DFT results

| crystal | space group | method | remark | result |
|---|---|---|---|---|
| LiRbO | P4/nmm, tetragonal | DFT (PBEsol) | doubtful | orientationally averaged effective hole mass (harmonic average) 1.076 m0 |
| CaPbCdO2I2 | Cm | r2SCAN meta-GGA | doubtful | orientationally averaged effective hole mass (harmonic average) 1.159 m0 |
| GaB2P3 | P3m1, trigonal | r2SCAN meta-GGA | - | orientationally averaged effective hole mass (harmonic average) 0.277 m0 |
| HfOHI | R-3m, rhombohedral | DFT-LDA | - | orientationally averaged effective hole mass (harmonic average) 0.479 m0 |
| BiAlCd2O6 | R3, rhombohedral | DFT (PBEsol) | doubtful | orientationally averaged effective hole mass (harmonic average) 2.513 m0 |
| La2YC3O9F3 | Amm2 | r2SCAN meta-GGA | doubtful | orientationally averaged effective hole mass (harmonic average) 2.500 m0 |
| ScYO4 | Cm, monoclinic | DFT (PBEsol) | - | orientationally averaged effective hole mass (harmonic average) 1.827 m0; shear modulus (VRH average) 73.27 GPa; modulus of elasticity (Hill average) 192.3 GPa; Poisson's ratio ν_H in the Hill approximation 0.312; isotropic aggregate V_P 7.513 km/s |
| Ba4N2HCl | R-3m, rhombohedral | DFT (PBEsol) | - | orientationally averaged effective hole mass (harmonic average) 1.347 m0; shear modulus (VRH average) 20.20 GPa; modulus of elasticity (Hill average) 51.91 GPa; stiffness matrix element C11 70.92 GPa; stiffness matrix element C12 27.53 GPa |
| MgPb3Ga4O10 | P1 | r2SCAN meta-GGA | doubtful | orientationally averaged effective hole mass (harmonic average) 2.298 m0 |
| Zn3HgMg2Se6 | P3m1, trigonal | r2SCAN meta-GGA | - | orientationally averaged effective hole mass (harmonic average) 0.365 m0 |
| TaRbOBr4 | C2, monoclinic | rVV10 | doubtful | orientationally averaged effective hole mass (harmonic average) 1.447 m0 |
| AlGaPSb | Pmc21, orthorhombic | r2SCAN meta-GGA | - | orientationally averaged effective hole mass (harmonic average) 0.247 m0 |
| Pd2Rb3KO4 | Cm, monoclinic | DFT (PBEsol) | doubtful | orientationally averaged effective hole mass (harmonic average) 1.705 m0 |
| Cu2HgGeS3Te | Cm | r²SCAN+D3(BJ) | doubtful: the gap is so narrow that the bands may be inverted | orientationally averaged effective hole mass (harmonic average) 0.796 m0 |
| C2MgN2S2 | P21/c, monoclinic | DFT-LDA | doubtful | orientationally averaged effective hole mass (harmonic average) 2.275 m0 |
| Al2Ga2S2Te3Se | P1, triclinic | r2SCAN meta-GGA | - | orientationally averaged effective hole mass (harmonic average) 0.545 m0; frequency of the highest optical mode at Γ in the computed cell 468.6 cm-1; E_mix (ref. GaAlSSe2 and GaAlSTe2, both Cc) 11.01 meV/atom |